Task: estimate the HSE result for trigonal BaYCu2Ge2 (space group P-3m1).
Answer: density of states N(E) averaged over approximately EF ± 0.2 eV 0.347 states/eV per atom

Task: estimate the r2SCAN+SOC result for tetragonal VRuFe2 (space group P4/mmm) (remark: doubtful).
Answer: density of states N(E) averaged over approximately EF ± 0.2 eV 0.956 states/eV per atom, highest spin moment of any atom 2.425 μB and maximum absolute local orbital moment 0.054 μB

Q: What does r²SCAN give for Hf2VNi3 (space group R-3m)?
A: The crystallographic density Dx is 11.41 g cm⁻³, the mean nearest-neighbour distance is 2.558 angstrom, the a-axis lattice constant is 4.996 angstrom, the c-axis length is 11.79 angstrom and the ⟨d⟩ from the Hf site to its 16 NNs is 2.927 angstrom.

Task: estimate the LDA result for C24H22N2O4 (space group P-1) (remark: doubtful).
Answer: mh* (harmonic average over directions) 3.123 m₀

Task: estimate the LDA result for Li8Se3SO16 (space group P2) (remark: doubtful).
Answer: mh* (harmonic average over directions) 6.278 m₀

Task: estimate the LDA result for hexagonal Sn4C2TeSe (space group P-6m2) (pressurized to 3 GPa).
Answer: density of states N(E) averaged over approximately EF ± 0.2 eV 0.389 states/eV per atom

Task: estimate the r²SCAN result for monoclinic Mg2Ni10As3P (space group C2).
Answer: E_form -0.31 eV per atom

Task: estimate the r2SCAN+SOC result for tetragonal Ti2TaSn (space group P42/mmc) (-1% biaxial strain parallel to (001)).
Answer: volume 17.9 A^3/atom

Q: What does OFR2 give for tetragonal ordered Hf0.2Zr0.8Zn (space group P4/mmm) (+1.6% [100] uniaxial strain, lateral dimensions fixed)?
A: The density of states N(E) averaged over approximately EF ± 0.2 eV is 0.290 states/eV per atom.

Task: estimate the MACE-MPA-0 (machine-learned potential) result for tetragonal NbO2 (space group I41/a).
Answer: E_form -2.61 eV per atom
Experiment gives NbO2 (tetragonal, I41/a) a formation enthalpy of -807 kJ/mol (298 K).

Task: estimate the DD-r2SCANH result for C8H8BrNO2 (space group P21).
Answer: calculated electronic band gap 4.87 eV

Q: What does rVV10 give for monoclinic C12H24MnN6O2S4 (space group P21/c) (pressurized to 2 GPa)?
A: The calculated electronic band gap is 1.53 eV.

Q: What does BEEF-vdW give for tetragonal NaHSe (space group P4/nmm) (with the lattice vectors of NaHS) (remark: doubtful: it relaxed to a cell whose proportions differ from the given one's by over 8%)?
A: The optical transition energy (median) is 6.998 eV.

Q: What does HSE give for RaMnSO6 (space group P312) (at 6 GPa)?
A: The volume is 12.5 A^3/atom.

Q: What does PBEsol+SOC give for cubic MnRu (space group Pm-3m) (with the lattice vectors of MnFe)?
A: The density of states N(E) averaged over approximately EF ± 0.2 eV is 0.979 states/eV per atom, the highest spin moment of any atom is 2.388 μB and the maximum absolute local orbital moment is 0.020 μB.

Task: estimate the LDA result for tetragonal Ba4SbTe2I (space group I4/mmm).
Answer: calculated Eg^dir 0.622 eV

Task: estimate the LDA result for HfPdMn (space group I4mm) (remark: not the ground state).
Answer: density of states N(E) averaged over approximately EF ± 0.2 eV 0.702 states/eV per atom, mean carrier speed at the Fermi energy 3.742 10⁵ m/s, spin polarisation in the vicinity of the Fermi level -6.84 % and highest spin moment of any atom 3.101 μB

Task: estimate the rSCAN result for orthorhombic TaMn2AlB4 (space group Pmmm) (remark: doubtful: it includes the strain energy of another functional's geometry).
Answer: E_form -0.51 eV per atom

Task: estimate the optPBE-vdW result for a sheet of Hf4ZrSe10 (+3% biaxial strain in its plane) (remark: doubtful).
Answer: average electron effective mass 0.45 m₀

Q: What does r²SCAN give for monoclinic Sc2Cr2CSi2 (space group C2/m) (+3% [001] uniaxial strain, lateral dimensions fixed)?
A: The density of states N(E) averaged over approximately EF ± 0.2 eV is 0.359 states/eV per atom, the total energy per atom referenced to zero strain is 9.115 meV per atom and the tension-positive uniaxial stress is 6.710 GPa.

Task: estimate the r²SCAN result for Hg4Zn4Se7Te (space group P3m1).
Answer: crystallographic density Dx 6.764 g cm⁻³, mean nearest-neighbour distance 2.542 angstrom, a-axis lattice constant 4.199 angstrom, c-axis length 28.04 angstrom and ⟨d⟩ from the Hg site to its 4 NNs 2.682 angstrom

Q: What does PET-OMat-S (machine-learned potential) give for antiperovskite Sc3InN (space group Pm-3m)?
A: The E_form is -1.15 eV per atom.

Q: What does GGA-PBEsol give for orthorhombic RuNiAg5Al (space group Pmm2)?
A: The E_form is 0.18 eV per atom.

Q: What does HSE give for tetragonal CoPtNi2Si4 (space group I4mm)?
A: The calculated electronic band gap is 0.00 eV.

Q: What does GGA-PBEsol give for Ru4CoNi3 (space group Imm2)?
A: The volume is 12.0 A^3/atom.

Q: What does GGA-PBEsol give for tetragonal Rh3IrAl4 (space group P4/mmm) (+1% biaxial strain parallel to (110))?
A: The volume is 13.3 A^3/atom.

Q: What does AM05 give for tetragonal CsRb2MnO4 (space group I-42m)?
A: The magnetization M is 0.25 μB/atom.

Q: What does r2SCAN+D3(BJ) give for triclinic C4H12F4O2Se2Sn2 (space group P-1)?
A: The calculated electronic band gap is 4.03 eV.

Q: What does GGA-PBEsol give for tetragonal Nb5IrGa2 (space group I4/mmm) (remark: without LO-TO splitting)?
A: The maximum zone-center phonon frequency (no LO-TO splitting) is 246 cm-1.

Task: estimate the r²SCAN result for Mg5TeSe4 (space group Immm) (+1% biaxial strain in the (100) plane).
Answer: volume 21.9 A^3/atom

Q: What does AM05 give for LuFeGa5 (space group P4/mmm) (remark: doubtful: it includes the strain energy of another functional's geometry)?
A: The E_form is -0.44 eV per atom.

Task: estimate the HSE result for TlSe-type InGaTe2 (space group I4/mcm) (+3% uniaxial strain along [100]).
Answer: calculated Eg^dir 0.321 eV